Computed values

1. ScY8 in I4/mmm, no. 139: r2SCAN meta-GGA nearest neighbours (Y–Y) 3.49 Å, nearest neighbours (Y–Sc) 3.54 Å
2. NiSrSi in Pnma, no. 62: r2SCAN meta-GGA nearest neighbours (Ni–Si) 2.21 Å, nearest neighbours (Sr–Ni) 2.98 Å